Formula	System	Method	Remark	Bader atomic charge q(Zr) in the electronic ground state [e]	Final-state Bader charge of Zr, including the core-hole charge [e]
monoclinic ZrO2(001) hydroxylated to 7.5 bridged OH groups/nm²	surface Zr atom (bonded to 6 O, and to Cl of the adsorbate; 1.1 Å below the adsorbate-free surface's top heavy atom) beside the adsorbed product of the step O-H* + AlCl3 → O-AlCl2* + HCl, coverage 0.93 per nm²	r2SCAN on r2SCAN+rVV10 geometries	the product may have lower forms	2.64	2.68